Calculated properties

## Ti3Pt3GeSi2 [Imm2], neutral Ge vacancy, 36-atom cell
HSE results
remark: doubtful: the moment doesn't fit the electron count, so bands are partly filled on this k-mesh
calculated maximum gap around the Fermi energy: 0.300 eV
calculated energy gap between occupied and unoccupied states: 0.000 eV
total spin magnetic moment of the cell: 1.5 Bohr magnetons
highest spin moment of any atom: 0.372 Bohr magnetons

## Li4Rb2Br5Cl [C2]
MS1 results
calculated band gap Eg: 5.24 eV